Computed values

| Compound | System | Theory | Remark | Result |
|---|---|---|---|---|
| AlI adsorbed on the Al-terminated Al3Ta(110) surface precovered with 17.2 Al atoms/nm² | simulation cell of 1.4 nm² in the surface plane | optB88-vdW//rev-vdW-DF2 | the same calculation in rev-vdW-DF2 missed its lab check on clean surfaces | adsorption energy (negative if bound) -1.66 eV |
| SiH2(NEt2)2 adsorbed on bare β-Si3N4(0001) | 0.67 intact molecules per nm² | RPBE-D3//r²SCAN+rVV10 | not checked against measurements; partly dissociated, with a bond stretched by over 18%; the surface is metastable, as it has a lower form; at best metastable, as a reacted form is lower in r2SCAN+rVV10 | adsorption energy (negative if bound) -3.96 eV |
| SiH3N(CH3)2 adsorbed on Co/Si-terminated CoSi(100) precovered with 4.3 PF3 per nm² | 1.17 nm² cell | r²SCAN+rVV10//rev-vdW-DF2 | the same calculation in rev-vdW-DF2 missed its lab check on clean surfaces; an adsorbed state may be short-lived; the slab's lower magnetic state isn't used | adsorption energy (negative if bound) -1.40 eV |
| B2H6 adsorption on OH- and H-covered Ge(100)-2×1, one OH and one H per dimer, all OH on the same side of the row | 0.78 intact molecules per nm² | ωB97M-V//r²SCAN+rVV10 | not checked against measurements | adsorption energy (negative if bound) -0.33 eV |
| Ru(chd)(CO)3 adsorbed on Ru/Si-terminated CsCl-type RuSi(110) | chd: 1,3-cyclohexadiene | RPBE//rev-vdW-DF2 | the same calculation in rev-vdW-DF2 missed its lab check | adsorption energy (negative if bound) 0.10 eV |
| Mo(PhEt)2 adsorbed on Mo(321) precovered with 7.8 H per nm² | 1.67 nm² cell, PhEt: ethylbenzene | RPBE//rev-vdW-DF2 | the same calculation in rev-vdW-DF2 missed its lab check on clean surfaces; an adsorbate's ring lies on the surface, and has nearly left its metal | adsorption energy (negative if bound) -1.70 eV; change in adsorption energy from the clean surface (positive if weaker) 1.19 eV |
| CH3 adsorbed on CH2CHCH2-precovered Ir(211) with 1.8 CH2CHCH2 per nm² | simulation cell of 1.09 nm² in the surface plane | r²SCAN+rVV10//rev-vdW-DF2 | the same calculation in rev-vdW-DF2 missed its lab check on clean surfaces | adsorption energy (negative if bound) -2.56 eV; change in adsorption energy from the clean surface (positive if weaker) 0.17 eV |
| TaF5 adsorbed on the Si-terminated TaSi2(10-12) surface pre-covered by 7.9 Cl nm⁻² | simulation cell of 1.53 nm² in the surface plane | optB88-vdW//rev-vdW-DF2 | the same calculation in rev-vdW-DF2 missed its lab check on clean surfaces; the surface itself rearranges; the layer rearranges into a lower form than its reference; may include a further rebuilding of the surface | adsorption energy (negative if bound) -0.59 eV |
| Al(C2H5)2(MeCp) adsorbed on Al-terminated D023-ZrAl3(110) | - | RPBE//rev-vdW-DF2 | the same calculation in rev-vdW-DF2 missed its lab check; some starts fell apart, so it may be short-lived | adsorption energy (negative if bound) 0.24 eV; formation energy (against Al(s), CH4(g) and H2(g)) 10.76 eV |
| Ru(C6H6)(chd) adsorbed on Ru(10-15) precovered with 1.2 chd per nm² | 1.69 nm² cell, chd: 1,3-cyclohexadiene | rev-vdW-DF2 | this method missed its lab check on clean surfaces; an adsorbate's ring lies on the surface, and has nearly left its metal | adsorption energy (negative if bound) -3.26 eV |
| Sc(N(CH3)2)3 adsorbed on Al/Sc-terminated Al3Sc(111) precovered with 5.4 C2H5 per nm² | 2.03 nm² cell | optB88-vdW//rev-vdW-DF2 | the same calculation in rev-vdW-DF2 missed its lab check on clean surfaces | adsorption energy (negative if bound) -1.20 eV |
| ethyl mercaptan adsorbed on the clean (110) surface of copper | 0.93 intact molecules per nm² | r²SCAN+rVV10 | this method missed its lab check | adsorption energy (negative if bound) -1.23 eV |
| ZrCl4 on non-hydrogen-terminated diamond(100)(2×1) with symmetric dimer rows | 0.99 intact molecules per nm² | r²SCAN+rVV10 | this method missed its lab check; partly dissociated, with a bond stretched by over 18% | adsorption energy (negative if bound) -1.68 eV |
| Al(CH3)2Cl adsorbed on Al-terminated Al3Ti(110) precovered with 15.0 F per nm² | 1.4 nm² cell | optB88-vdW//rev-vdW-DF2 | the same calculation in rev-vdW-DF2 missed its lab check on clean surfaces; the surface itself rearranges; the layer rearranges into a higher form than its reference, and a lower one may exist; the layer has a lower arrangement that the search missed; may include a further rebuilding of the surface | adsorption energy (negative if bound) -1.33 eV |
| CO2 adsorbed on a free monolayer of WS2 | coverage 0.72 per nm², intact | r²SCAN+rVV10 | not checked against measurements | adsorption energy (negative if bound) -0.18 eV |
| C2H2 on the Al-precovered (15.6 atoms nm⁻²), Al/Ir-terminated IrAl(110) surface | simulation cell of 1.02 nm² in the surface plane | r²SCAN+rVV10//rev-vdW-DF2 | the same calculation in rev-vdW-DF2 missed its lab check on clean surfaces | adsorption energy (negative if bound) -2.49 eV; change in adsorption energy from the clean surface (positive if weaker) 0.61 eV |
| SiBr3I on (131)-oriented C54 TiSi2 with a mixed Si/Ti terminating layer (crystal axes chosen so that a < b < c) | - | RPBE//rev-vdW-DF2 | the same calculation in rev-vdW-DF2 missed its lab check; an adsorbate has partly split; some starts fell apart, so it may be short-lived | adsorption energy (negative if bound) -1.03 eV; formation energy (against HBr(g), SiH4(g), HI(g) and H2(g)) -3.58 eV |
| ZrCl4 adsorbate on bixbyite Y2O3(111) bearing 9.3 F per nm² from fluorination | 0.52 intact molecules per nm² | RPBE-D3//r²SCAN+rVV10 | not checked against measurements; one of several forms of this termination | adsorption energy (negative if bound) -1.88 eV |
| ZrCp(NMe2)3 adsorbed on fluorinated β-Ga2O3(010), with 2.9 terminal F and 8.7 bridging F per nm² | 0.73 intact molecules per nm² | RPBE-D3//r²SCAN+rVV10 | not checked against measurements; the surface is metastable, as it has a lower form; a bond of the surface opens | adsorption energy (negative if bound) -2.61 eV |
| EtOH adsorbed on hydroxylated α-Al2O3(0001), with 5.1 terminal OH and 5.1 bridging OH per nm² | 0.73 intact molecules per nm² | r²SCAN+rVV10 | not checked against measurements; a bond of the surface opens | adsorption energy (negative if bound) -1.25 eV |
| EtOH adsorbed on GaN(10-10), with one OH on each top Ga and one H on each top N | 1.01 intact molecules per nm² | HSE06-D3//r²SCAN+rVV10 | not checked against measurements | adsorption energy (negative if bound) -0.79 eV |
| CO2 adsorbed on CO-precovered Rh(211) with 5.6 CO per nm² | simulation cell of 1.07 nm² in the surface plane | rev-vdW-DF2 | this method missed its lab check on clean surfaces | adsorption energy (negative if bound) -0.31 eV |
| MgCp2 adsorbed on bare Cu2O(111) | 0.81 intact molecules per nm² | ωB97M-V//r²SCAN+rVV10 | not checked against measurements; partly dissociated, with a bond stretched by over 18%; a bond of the surface opens | adsorption energy (negative if bound) -2.25 eV |
| EtSH adsorbed on hydroxylated monoclinic ZrO2(001), with 7.5 bridging OH per nm² | 0.93 intact molecules per nm² | rev-vdW-DF2//r²SCAN+rVV10 | not checked against measurements | adsorption energy (negative if bound) -0.76 eV |
| Al(CH3CH(CH2)CH3)3 on Al-terminated NiAl(100) | - | optB88-vdW//rev-vdW-DF2 | the same calculation in rev-vdW-DF2 missed its lab check; some starts fell apart, so it may be short-lived | adsorption energy (negative if bound) -1.93 eV; formation energy (against Al(s), CH4(g) and H2(g)) 5.64 eV |
| GaMe3 adsorbed on GaAs(110), with one OH on each top Ga and one H on each top As | 0.74 intact molecules per nm² | ωB97M-V//r²SCAN+rVV10 | not checked against measurements; the surface is metastable, as it has a lower form; at best metastable, as a reacted form is lower in r2SCAN+rVV10 | adsorption energy (negative if bound) -1.07 eV |
| atomic Cl adsorbed on Si-terminated NiSi2(111) precovered with 5.2 Cl per nm² | 1.15 nm² cell | optB88-vdW//rev-vdW-DF2 | the same calculation in rev-vdW-DF2 missed its lab check on clean surfaces | adsorption energy (negative if bound) -3.33 eV; change in adsorption energy from the clean surface (positive if weaker) 0.24 eV |
| SiH2I2 adsorbed at 5.7 I nm⁻² precoverage on the Ni-terminated δ-Ni2Si(100) surface (axes b<a<c) | simulation cell of 1.05 nm² in the surface plane | RPBE//rev-vdW-DF2 | the same calculation in rev-vdW-DF2 missed its lab check on clean surfaces; an adsorbed state may be short-lived | adsorption energy (negative if bound) 0.86 eV |
| AlH(CH3)2 adsorbed on Al-terminated θ-CuAl2(001) precovered with 1.1 iPr-amd per nm² | 1.83 nm² cell, iPr-amd: N,N'-diisopropylacetamidinate | RPBE//rev-vdW-DF2 | the same calculation in rev-vdW-DF2 missed its lab check on clean surfaces | adsorption energy (negative if bound) -0.55 eV |
| cyclo-C(CH3)CH2CH2CH2CH_ads at the Hf/N-terminated HfN(100) surface | - | rev-vdW-DF2 | this method missed its lab check | adsorption energy (negative if bound) -1.02 eV; formation energy (against CH4(g) and H2(g)) 4.23 eV |
| AlH3(N(CH3)3) on the Al-termination of Ni2Al3(10-11) | - | r²SCAN+rVV10//rev-vdW-DF2 | the same calculation in rev-vdW-DF2 missed its lab check | adsorption energy (negative if bound) -2.41 eV; formation energy (against Al(s), CH4(g), NH3(g) and H2(g)) 0.52 eV |
| C2H2 on the fully Si–H terminated Si(111) surface | 0.87 intact molecules per nm² | RPBE-D3//r²SCAN+rVV10 | not checked against measurements | adsorption energy (negative if bound) -0.12 eV |